Relaxed structures from a DFT study of Al on Ga's site near the interface of amorphous Al2O3 on amorphous InGaZnO4

They can include metastable forms and reference structures, such as a clean host or a free molecule. Learned potentials proposed many of the starting structures, and made any amorphous part.

A periodic cell (Al53Ga19In20O158Zn20, charge +3, net moment 1 μB), relaxed in r2SCAN:
270
Lattice="11 0 0 0 11 0 0 0 25.6374" pbc="T T T"
Al 8.284 3.719 0.076
O 7.587 9.45 0.206
O 0.292 9.89 0.234
In 2.61 3.958 0.497
Zn 3.522 0.543 0.701
O 5.742 7.173 0.693
Zn 6.813 0.089 0.791
In 9.424 9.079 1.049
O 8.972 5.165 1.106
Ga 5.712 5.281 1.097
In 3.611 7.513 1.093
O 1.419 7.705 1.142
O 5.808 3.214 1.175
In 0 6.129 1.207
O 3.859 5.384 1.342
Zn 0.061 2.878 1.593
O 9.096 3.02 1.552
O 3.345 9.81 1.614
O 0.249 0.966 1.69
O 3.012 2.199 1.663
Zn 1.47 9.615 1.841
O 0.92 4.459 2.215
O 5.752 0.285 2.416
O 8.744 10.587 2.45
O 9.627 7.483 2.515
Ga 5.814 2.13 2.592
O 6.401 5.535 2.89
Zn 8.419 5.814 2.992
Ga 10.326 0.263 3.101
O 4.298 7.693 3.114
Ga 2.839 2.033 3.472
Zn 8.894 2.887 3.52
O 0.369 9.704 3.478
In 4.242 9.876 3.53
O 1.032 6.705 3.697
O 7.229 2.063 3.756
O 4.604 2.686 3.91
Zn 4.965 4.708 3.985
Ga 1.325 4.867 4.003
Ga 10.706 7.953 3.971
In 7.346 10.918 4.149
O 2.872 0.363 4.178
O 9.359 4.569 4.257
Zn 2.85 7.121 4.268
In 6.021 7.327 4.324
O 1.635 3.012 4.413
O 10.106 1.479 4.463
O 5.998 9.389 4.517
O 3.193 5.197 4.601
O 7.918 6.889 5.02
Zn 1.561 10.182 5.034
O 2.923 8.83 5.137
O 8.759 10.077 5.472
Ga 5.642 2.437 5.555
O 6.148 4.234 5.566
Zn 0.129 2.961 5.697
O 10.628 8.127 5.77
O 6.543 0.921 5.928
O 0.832 4.929 5.925
In 8.308 4.984 5.983
O 5.036 6.822 6.156
In 2.765 4.094 6.438
In 9.739 0.577 6.474
O 4.083 2.358 6.627
In 8.646 8.253 6.599
O 0.804 10.777 6.729
Zn 0.269 6.555 6.758
In 3.845 8.297 6.946
O 9.677 2.668 7.009
Zn 2.677 0.937 7.12
O 1.467 2.567 7.235
O 4.106 10.396 7.329
Zn 5.657 5.384 7.353
O 9.389 6.304 7.408
O 1.714 7.703 7.617
In 6.31 10.823 7.649
O 7.41 4.447 7.806
O 7.008 8.82 7.791
Ga 0.78 9.316 7.891
O 8.395 0.43 8.118
O 3.997 4.533 8.103
In 8.048 2.551 8.519
O 6.039 1.877 8.648
Ga 4.37 2.694 8.582
O 10.076 9.061 8.606
In 0.196 3.067 8.828
Zn 8.522 5.52 9.043
O 3.283 1.165 9.133
O 4.146 8.311 9.076
O 5.905 6.125 9.239
Ga 3.833 10.22 9.24
O 1.908 9.77 9.356
O 10.902 1.131 9.545
Zn 2.218 7.632 9.586
O 9.387 3.803 9.671
In 6.29 8.167 9.654
O 5.665 10.375 9.801
In 9.321 10.909 9.953
Zn 1.595 0.524 10.119
O 1.627 3.902 10.086
Ga 9.957 7.919 10.124
Ga 4.614 5.272 10.219
O 8.29 7.08 10.219
O 4.497 3.409 10.401
O 0.461 6.939 10.352
Zn 6.081 1.233 10.547
O 8.029 1.478 10.578
O 3.148 6.388 10.755
Ga 2.859 2.995 11.201
O 9.746 9.381 11.293
In 1.185 5.386 11.599
O 2.153 1.403 11.701
In 9.122 2.798 11.749
O 3.397 9.356 11.797
O 5.407 5.884 11.937
Ga 4.223 7.506 11.94
Zn 7.52 6.311 11.96
O 5.909 8.442 11.952
O 5.201 1.211 12.228
O 10.833 3.785 12.303
O 8.146 4.574 12.395
Zn 5.008 10.312 12.401
O 2.843 4.253 12.559
O 10.141 1.107 12.767
Ga 0.959 1.229 13.069
Ga 9.807 8.939 13.093
O 8.315 7.749 13.209
Ga 2.309 9.116 13.304
Zn 4.394 4.926 13.405
O 0.565 8.283 13.387
O 3.284 7.343 13.483
O 0.621 5.636 13.631
Ga 5.941 2.039 13.652
O 7.804 2.205 13.711
Ga 6.713 8.442 13.777
O 1.551 10.738 13.917
O 5.896 3.854 13.958
O 6.264 10.197 14.048
Al 0.07 4.045 14.131
Al 7.765 4.09 14.063
O 1.069 2.577 14.268
Al 0.677 7.015 14.643
O 9.505 9.939 14.585
In 9.297 1.059 14.777
O 9.431 3.838 14.85
O 7.473 5.605 15.035
O 3.161 9.243 15.071
O 5.754 7.628 15.226
O 5.344 1.474 15.346
O 4.159 5.706 15.319
Al 3.687 7.525 15.308
O 10.234 7.246 15.604
O 2.011 6.797 15.727
Al 1.994 10.434 15.657
Al 6.189 10.942 15.655
O 3.097 3.42 15.823
Al 5.848 5.729 15.846
O 0.687 4.287 16.033
Al 8.671 6.5 16.042
Al 1.436 2.536 16.057
Al 2.483 5.07 16.068
Al 9.857 8.987 16.062
O 7.83 0.326 16.212
O 2.27 1.013 16.288
O 10.556 1.896 16.381
Al 4.623 2.777 16.396
O 8.213 8.255 16.354
O 0.501 9.669 16.36
Al 9.814 3.572 16.669
O 5.775 4.118 16.755
O 5.557 9.772 16.801
Al 6.547 8.245 16.944
O 8.095 2.815 17.243
O 8.948 5.158 17.199
O 3.99 7.678 17.288
O 6.666 6.414 17.381
Al 7.299 4.335 17.625
O 2.754 10.171 17.674
Al 7.918 1.156 17.773
O 2.527 5.224 17.843
O 4.322 1.943 17.905
Al 4.219 9.324 17.855
O 1.552 2.583 18.049
Al 2.663 1.064 18.128
Al 1.008 9.592 18.072
Al 2.765 6.887 18.324
O 10.341 3.511 18.488
O 1.392 7.949 18.548
O 10.202 9.097 18.533
Al 1.19 4.301 18.648
O 6.511 0.549 18.665
O 9.357 0.815 18.741
Al 10.92 1.796 18.686
O 6.787 8.527 18.727
O 0.904 0.209 18.84
O 0.143 5.734 18.946
Al 9.465 5.032 19.243
Al 7.234 6.807 19.152
Al 10.716 7.444 19.24
O 7.486 4.759 19.335
O 8.977 6.837 19.352
Al 5.134 1.532 19.451
O 4.586 9.373 19.645
Al 9.5 10.298 19.645
Al 6.415 9.993 19.803
O 3.388 0.9 19.874
O 3.496 6.747 19.933
O 1.917 4.228 20.341
O 5.983 2.848 20.424
O 5.987 6.422 20.369
O 0.469 1.912 20.471
O 8.024 10.193 20.532
Al 0.995 0.191 20.732
Al 4.867 7.784 20.747
Al 6.174 4.661 20.787
O 5.62 0.39 20.919
O 2.115 9.772 20.865
O 9.771 4.655 20.966
Al 2.987 5.471 21.034
O 0.163 7.479 20.976
Al 3.793 10.504 20.955
O 10.482 10.324 21.07
Al 1.326 3.002 21.493
O 6.208 8.816 21.487
O 4.401 4.584 21.657
Al 6.581 1.746 21.758
Al 0.067 5.747 21.808
Al 1.719 8.19 21.785
O 3.637 8.217 22.024
O 1.835 6.291 22.105
Al 7.632 9.589 22.141
O 8.251 2.296 22.281
O 7.196 4.825 22.309
Al 8.87 4.129 22.424
O 2.714 2.435 22.502
O 1.006 0.445 22.554
O 0.491 4.004 22.648
O 3.895 10.929 22.776
Al 4.155 3.36 22.921
Al 10.633 10.201 22.864
O 9.84 6.006 23.047
O 9.091 9.049 22.983
O 7.107 0.089 23.124
O 5.612 2.352 23.136
Al 2.479 0.841 23.323
O 0.787 8.822 23.28
Al 6.61 5.737 23.72
O 5.065 6.441 23.657
Al 4.173 7.902 23.651
Al 8.443 1.323 23.788
Al 9.31 7.458 23.778
Al 5.375 10.829 23.757
O 9.946 0.436 24.164
O 9.301 3.747 24.215
O 7.618 7.134 24.215
Al 0.087 3.95 24.332
O 5.387 9.122 24.259
O 4.081 3.463 24.689
O 2.854 8.035 24.779
O 2.138 0.534 24.983
Al 5.714 2.619 25.046
Al 1.069 8.369 25.023
O 6.743 4.6 25.119
O 7.549 2.017 25.184
O 1.018 5.126 25.25
Al 6.571 8.181 25.195
O 5.23 0.787 25.269
O 0.523 2.546 25.298
O 10.277 7.625 25.269
Al 0.398 0.723 25.462

A periodic cell (Al53Ga19In20O158Zn20, charge +4), relaxed in r2SCAN:
270
Lattice="11 0 0 0 11 0 0 0 25.6374" pbc="T T T"
O 7.587 9.376 0.187
O 0.332 9.949 0.236
In 2.643 3.977 0.459
Zn 3.449 0.583 0.709
O 5.785 7.16 0.673
Zn 6.534 10.742 0.887
O 5.79 3.177 1.136
Ga 5.733 5.277 1.092
In 3.669 7.542 1.071
O 1.491 7.765 1.147
In 9.445 9.102 1.055
O 9.045 5.016 1.187
O 3.881 5.398 1.32
In 0.122 6.191 1.307
Zn 0.105 2.947 1.519
O 9.081 3.523 1.459
O 10.989 1.066 1.604
O 3.381 9.841 1.601
O 2.926 2.23 1.671
Zn 1.504 9.651 1.832
O 0.905 4.466 2.272
O 5.684 0.261 2.484
O 9.658 7.443 2.523
O 8.761 10.442 2.529
Ga 5.905 2.112 2.566
O 6.436 5.524 2.876
Ga 10.3 0.267 3.098
Zn 8.412 5.916 3.133
O 4.337 7.72 3.103
O 7.46 1.917 3.477
Ga 2.889 2.073 3.494
O 0.396 9.736 3.457
In 4.23 9.89 3.563
Zn 8.973 2.927 3.66
O 1.065 6.724 3.655
O 4.695 2.671 3.889
Zn 5.015 4.71 3.995
Ga 1.358 4.884 4.034
Ga 10.743 7.978 3.967
O 2.861 0.387 4.16
Zn 2.884 7.132 4.248
In 7.368 10.88 4.168
O 9.407 4.616 4.288
In 6.014 7.343 4.369
O 10.181 1.478 4.476
O 1.706 3.042 4.474
O 3.236 5.215 4.595
O 5.983 9.401 4.585
O 7.918 6.878 5.034
Zn 1.561 10.213 5.038
O 2.916 8.841 5.126
O 8.769 10.1 5.526
Ga 5.588 2.461 5.622
O 6.204 4.21 5.552
Zn 0.168 2.984 5.735
O 10.639 8.138 5.756
O 6.582 0.987 5.877
O 0.858 4.975 5.93
In 8.343 4.965 6.04
O 5.026 6.825 6.177
In 9.754 0.617 6.497
In 2.772 4.137 6.463
O 4.041 2.368 6.637
In 8.671 8.268 6.628
O 0.822 10.805 6.739
Zn 0.284 6.589 6.783
In 3.844 8.325 6.944
O 9.629 2.732 6.956
Zn 2.639 0.96 7.149
O 1.45 2.615 7.272
O 4.124 10.426 7.31
Zn 5.667 5.429 7.402
O 9.406 6.319 7.423
O 1.722 7.735 7.622
In 6.328 10.847 7.609
O 7.399 4.482 7.846
O 7.012 8.838 7.786
Ga 0.789 9.346 7.912
O 8.397 0.463 8.123
O 4.016 4.543 8.107
In 8.044 2.578 8.53
O 6.032 1.891 8.618
Ga 4.362 2.713 8.611
O 10.08 9.072 8.601
In 0.207 3.103 8.881
O 3.28 1.18 9.131
Zn 8.525 5.547 9.071
O 4.15 8.341 9.065
Ga 3.849 10.249 9.223
O 5.908 6.154 9.286
O 1.921 9.795 9.363
O 10.905 1.132 9.503
Zn 2.233 7.652 9.596
O 9.392 3.825 9.675
In 6.292 8.199 9.66
O 5.677 10.399 9.785
In 9.316 10.935 9.969
Zn 1.593 0.542 10.13
O 1.665 3.927 10.091
Ga 9.971 7.934 10.132
O 8.3 7.103 10.233
Ga 4.627 5.285 10.265
O 4.505 3.42 10.42
O 0.474 6.951 10.356
Zn 6.083 1.242 10.539
O 8.026 1.512 10.575
O 3.165 6.413 10.761
Ga 2.865 3.014 11.244
O 9.752 9.399 11.293
In 1.191 5.393 11.619
O 2.146 1.413 11.71
In 9.129 2.813 11.764
O 3.39 9.359 11.812
Ga 4.222 7.521 11.95
O 5.905 8.454 11.947
O 5.414 5.893 11.982
Zn 7.516 6.318 11.967
O 5.195 1.217 12.218
O 10.862 3.759 12.286
O 8.128 4.578 12.404
Zn 4.993 10.322 12.412
O 2.831 4.267 12.582
O 10.118 1.094 12.763
Ga 0.938 1.229 13.066
Ga 9.799 8.949 13.092
O 8.308 7.755 13.211
Ga 2.291 9.114 13.306
Zn 4.377 4.94 13.419
O 0.551 8.277 13.387
O 3.278 7.339 13.489
Ga 5.928 2.038 13.649
O 0.602 5.629 13.646
O 7.788 2.205 13.716
Ga 6.705 8.443 13.779
O 1.528 10.732 13.914
O 5.883 3.857 13.967
O 6.245 10.195 14.048
Al 0.055 4.028 14.107
Al 7.756 4.082 14.071
O 1.017 2.545 14.299
Al 0.659 7.012 14.647
O 9.488 9.942 14.586
In 9.285 1.064 14.785
O 9.423 3.818 14.85
O 7.466 5.591 15.046
O 3.139 9.236 15.075
O 5.747 7.617 15.227
O 5.327 1.472 15.34
O 4.143 5.698 15.329
Al 3.672 7.517 15.312
O 10.221 7.243 15.608
O 1.996 6.79 15.729
Al 1.965 10.424 15.654
Al 6.172 10.939 15.653
O 3.075 3.409 15.822
Al 5.834 5.714 15.847
Al 8.663 6.493 16.045
Al 1.419 2.525 16.069
O 0.665 4.275 16.055
Al 2.459 5.06 16.062
Al 9.836 8.981 16.055
O 7.812 0.324 16.212
O 2.249 0.998 16.292
O 10.54 1.886 16.427
Al 4.601 2.766 16.396
O 8.197 8.246 16.356
O 0.478 9.657 16.365
Al 9.816 3.579 16.674
O 5.762 4.101 16.757
O 5.544 9.765 16.799
Al 6.529 8.233 16.936
O 8.09 2.809 17.239
O 8.948 5.157 17.205
O 3.981 7.67 17.278
O 6.658 6.392 17.387
Al 7.297 4.328 17.615
O 2.73 10.149 17.677
Al 7.9 1.152 17.772
O 2.502 5.218 17.837
Al 4.202 9.315 17.844
O 4.295 1.917 17.897
Al 2.635 1.038 18.126
O 1.536 2.569 18.051
Al 0.988 9.57 18.076
Al 2.756 6.878 18.31
O 10.323 3.51 18.515
O 1.373 7.923 18.553
O 10.189 9.078 18.552
O 6.496 0.532 18.672
O 9.332 0.807 18.747
Al 10.898 1.782 18.662
Al 1.188 4.282 18.652
O 6.779 8.508 18.72
O 0.881 0.197 18.833
O 0.142 5.705 19.038
Al 7.226 6.796 19.144
O 7.489 4.711 19.34
Al 9.45 5.014 19.285
Al 10.704 7.432 19.267
Al 5.097 1.49 19.434
O 8.966 6.814 19.367
O 4.576 9.344 19.631
Al 9.483 10.29 19.644
Al 6.404 9.964 19.795
O 3.366 0.858 19.872
O 3.519 6.722 19.904
O 1.964 4.19 20.313
O 5.947 2.8 20.413
O 5.987 6.386 20.357
O 0.455 1.907 20.465
O 8.01 10.173 20.534
Al 0.979 0.184 20.72
Al 6.147 4.62 20.748
Al 4.87 7.759 20.719
O 5.584 0.33 20.918
O 2.079 9.748 20.851
Al 3.012 5.445 21.002
O 0.141 7.468 21.002
Al 3.764 10.447 20.956
O 9.718 4.697 21.054
O 10.464 10.323 21.067
Al 1.363 2.977 21.469
O 6.219 8.76 21.469
Al 6.53 1.67 21.718
O 4.415 4.561 21.655
Al 0.125 5.733 21.829
Al 1.711 8.176 21.778
O 3.649 8.244 21.991
O 1.893 6.302 22.06
Al 7.643 9.518 22.127
O 8.219 2.161 22.216
Al 8.762 3.906 22.309
O 7.164 4.733 22.275
O 0.997 0.43 22.548
O 2.746 2.388 22.454
O 0.593 4.02 22.612
Al 10.636 10.182 22.849
O 3.863 10.884 22.795
Al 4.168 3.313 22.892
O 9.114 9.011 22.975
O 7.09 0.006 23.123
O 5.591 2.252 23.127
Al 2.464 0.836 23.315
O 10.242 6.053 23.297
O 0.794 8.82 23.291
O 5.121 6.48 23.628
Al 4.181 7.912 23.616
Al 6.635 5.717 23.657
Al 5.359 10.799 23.742
Al 8.383 1.199 23.754
Al 9.422 7.454 23.815
O 9.915 0.402 24.136
O 9.245 3.838 24.063
O 7.701 7.075 24.145
O 5.41 9.098 24.248
Al 0.032 4.185 24.25
O 4.095 3.425 24.661
O 2.881 8.051 24.761
O 2.087 0.674 24.987
Al 5.685 2.527 25.042
Al 1.101 8.408 25.034
O 7.549 2.059 25.08
O 6.739 4.652 25.108
Al 6.605 8.099 25.111
O 0.353 2.658 25.217
O 5.219 0.72 25.291
O 1.063 5.171 25.312
Al 0.316 0.81 25.405
O 10.294 7.666 25.362
Al 8.213 3.695 25.492

A periodic cell (Al53Ga19In20O158Zn20, charge +2), relaxed in r2SCAN:
270
Lattice="11 0 0 0 11 0 0 0 25.6374" pbc="T T T"
O 7.581 9.401 0.218
O 0.286 9.869 0.23
In 2.652 3.953 0.49
Zn 3.502 0.522 0.717
O 5.759 7.191 0.688
Zn 6.511 10.774 0.858
O 5.819 3.195 1.133
Ga 5.731 5.298 1.095
In 3.641 7.534 1.079
O 1.445 7.694 1.11
In 9.432 9.031 1.065
O 9.042 4.942 1.241
In 0.096 6.113 1.244
O 3.876 5.398 1.315
O 9.115 3.447 1.486
O 0.02 0.961 1.624
Zn 0.144 2.835 1.601
O 3.348 9.754 1.591
O 2.93 2.187 1.658
Zn 1.484 9.581 1.816
O 0.924 4.418 2.237
O 5.459 0.31 2.299
Ga 5.889 2.08 2.543
O 9.693 7.366 2.492
O 8.835 10.301 2.658
O 6.444 5.533 2.871
Zn 8.426 5.861 3.149
O 4.362 7.695 3.112
Ga 10.359 0.202 3.156
O 7.451 1.771 3.415
Ga 2.931 2.013 3.483
O 0.453 9.659 3.474
In 4.282 9.867 3.528
O 1.13 6.67 3.642
Zn 8.928 2.845 3.679
O 4.715 2.635 3.889
Ga 10.787 7.895 3.943
Zn 5.055 4.683 4.028
Ga 1.371 4.827 4.016
O 2.889 0.329 4.15
O 9.366 4.54 4.293
Zn 2.938 7.083 4.292
In 6.074 7.352 4.338
O 1.717 2.977 4.424
O 6.11 9.422 4.432
In 7.573 10.867 4.364
O 10.164 1.464 4.452
O 3.252 5.157 4.581
O 7.973 6.886 5.018
Zn 1.616 10.124 5.037
O 3.015 8.801 5.153
O 6.288 4.12 5.483
Ga 5.628 2.403 5.624
Zn 0.146 2.78 5.678
O 10.689 8.049 5.723
O 8.899 10.158 5.81
O 0.828 4.865 5.888
O 6.645 0.956 5.961
In 8.309 4.964 6.03
O 5.101 6.78 6.136
In 2.748 4.031 6.405
O 4.058 2.291 6.588
In 8.759 8.231 6.71
Zn 0.316 6.495 6.755
O 0.962 10.684 6.77
In 3.953 8.275 6.97
In 9.923 0.456 7.067
Zn 2.72 0.862 7.119
O 9.681 2.59 7.077
O 1.457 2.499 7.212
O 4.206 10.372 7.347
O 9.434 6.25 7.406
Zn 5.65 5.423 7.462
O 1.824 7.589 7.598
In 6.387 10.827 7.726
O 7.397 4.464 7.841
O 7.002 8.78 7.78
Ga 0.902 9.188 7.895
O 3.994 4.491 8.006
O 8.354 0.395 8.475
O 10.168 8.919 8.465
O 6.008 1.895 8.61
In 8.021 2.582 8.571
Ga 4.34 2.711 8.572
In 0.216 3.093 8.81
O 3.295 1.151 9.101
Zn 8.519 5.557 9.068
O 4.209 8.294 9.081
O 10.863 1.016 9.261
O 5.93 6.107 9.337
Ga 3.875 10.187 9.267
O 1.963 9.727 9.36
Zn 2.273 7.539 9.59
O 9.434 3.86 9.66
In 6.323 8.166 9.682
O 5.672 10.408 9.874
Zn 1.576 0.529 9.985
O 1.657 3.934 10.015
Ga 9.996 7.969 10.095
O 8.32 7.128 10.224
O 4.5 3.407 10.397
Ga 4.707 5.272 10.408
O 0.479 6.952 10.379
In 9.325 0.232 10.477
Zn 5.986 1.349 10.554
O 7.898 1.779 10.677
O 3.196 6.374 10.8
Ga 2.829 3.025 11.2
O 9.756 9.387 11.297
O 2.08 1.409 11.584
In 1.191 5.366 11.634
In 9.133 3.069 11.738
O 3.421 9.353 11.787
Zn 7.502 6.401 11.995
Ga 4.235 7.504 11.989
O 5.93 8.455 11.983
O 5.419 5.917 12.069
O 5.166 1.229 12.264
O 10.969 3.678 12.295
O 10.066 1.029 12.418
Zn 5.036 10.322 12.361
O 8.109 4.685 12.468
O 2.794 4.205 12.581
Ga 0.858 1.263 12.922
Ga 9.812 8.963 13.115
O 8.32 7.801 13.259
Ga 2.291 9.127 13.264
O 0.547 8.294 13.405
Zn 4.333 4.864 13.457
O 3.233 7.376 13.498
Ga 5.955 2.029 13.677
O 7.825 2.214 13.736
O 0.546 5.641 13.653
Ga 6.703 8.471 13.812
O 1.503 10.771 13.8
O 5.877 3.829 14.02
Al 0.042 4.015 14.1
Al 7.721 4.116 14.092
O 6.269 10.229 14.062
O 0.75 2.375 14.346
O 9.525 10.021 14.591
Al 0.638 7.021 14.655
In 9.313 1.129 14.804
O 9.4 3.833 14.869
O 7.442 5.629 15.065
O 3.103 9.281 15.064
O 5.716 7.647 15.234
O 4.115 5.725 15.328
Al 3.629 7.551 15.31
O 5.335 1.478 15.371
Al 1.915 10.489 15.538
O 10.208 7.3 15.631
O 1.971 6.804 15.744
Al 6.188 10.959 15.672
O 3.05 3.405 15.759
Al 5.804 5.753 15.846
O 0.671 4.265 15.999
Al 2.45 5.066 16.048
Al 8.646 6.541 16.044
Al 1.381 2.518 16.059
Al 9.828 9.042 16.1
O 7.828 0.349 16.228
O 2.234 1.006 16.276
O 8.166 8.299 16.33
O 0.492 9.717 16.329
Al 4.59 2.798 16.374
O 10.499 1.894 16.527
Al 9.781 3.6 16.684
O 5.72 4.151 16.774
O 5.535 9.79 16.803
Al 6.508 8.259 16.941
O 8.924 5.191 17.199
O 8.049 2.856 17.255
O 3.959 7.703 17.28
O 6.638 6.434 17.387
Al 7.257 4.381 17.619
O 2.753 10.216 17.739
Al 7.887 1.194 17.779
O 2.517 5.221 17.824
O 4.284 1.973 17.893
Al 4.194 9.345 17.851
O 1.538 2.6 18.035
Al 1.016 9.627 18.033
Al 2.64 1.078 18.116
Al 2.727 6.893 18.3
O 10.325 3.548 18.49
O 1.377 7.985 18.518
O 10.168 9.124 18.455
Al 10.873 1.81 18.617
Al 1.167 4.319 18.639
O 6.472 0.573 18.657
O 6.75 8.543 18.724
O 0.851 0.226 18.82
O 9.3 0.848 18.77
O 0.137 5.771 18.886
Al 9.465 5.081 19.2
Al 7.219 6.83 19.151
Al 10.712 7.473 19.223
O 7.462 4.795 19.332
O 8.959 6.874 19.326
Al 5.098 1.556 19.436
O 4.57 9.394 19.646
Al 9.483 10.308 19.61
Al 6.389 10.019 19.787
O 3.368 0.93 19.878
O 3.472 6.758 19.915
O 1.903 4.25 20.332
O 0.449 1.932 20.442
O 5.961 2.875 20.4
O 5.97 6.447 20.374
O 8.008 10.173 20.5
Al 0.958 0.215 20.703
Al 4.842 7.805 20.724
Al 6.166 4.684 20.765
O 2.076 9.79 20.848
O 5.614 0.413 20.917
O 9.779 4.702 20.92
O 0.148 7.517 20.942
Al 3.746 10.511 20.934
Al 2.968 5.493 21.038
O 10.449 10.348 21.046
Al 1.301 3.017 21.467
O 6.181 8.829 21.498
Al 6.58 1.778 21.714
O 4.394 4.602 21.66
Al 0.076 5.815 21.747
Al 1.68 8.177 21.74
O 3.614 8.24 21.997
O 1.839 6.293 22.128
Al 7.631 9.577 22.108
O 8.25 2.305 22.254
O 7.201 4.827 22.287
Al 8.908 4.171 22.378
O 0.979 0.45 22.542
O 2.686 2.445 22.498
O 0.448 3.994 22.626
Al 10.62 10.194 22.827
O 3.858 10.932 22.755
Al 4.143 3.351 22.893
O 9.854 6.031 23.005
O 9.086 9.056 22.966
O 7.112 0.072 23.102
O 5.592 2.325 23.107
Al 2.447 0.846 23.317
O 0.764 8.818 23.27
Al 4.154 7.931 23.618
Al 8.416 1.286 23.735
Al 6.616 5.764 23.672
O 5.086 6.494 23.657
Al 9.339 7.471 23.749
Al 5.368 10.832 23.68
O 9.918 0.418 24.14
O 9.301 3.832 24.178
O 7.64 7.145 24.168
O 5.382 9.141 24.247
Al 0.089 3.952 24.313
O 4.09 3.443 24.669
O 2.856 8.051 24.762
O 2.106 0.548 24.986
Al 5.682 2.542 25.024
Al 1.072 8.364 24.998
O 7.54 2.078 25.086
O 6.756 4.7 25.122
Al 6.562 8.152 25.134
O 5.211 0.748 25.22
O 0.449 2.53 25.282
O 1.039 5.093 25.264
O 10.27 7.588 25.277
Al 0.337 0.706 25.425
Al 8.198 3.703 25.545
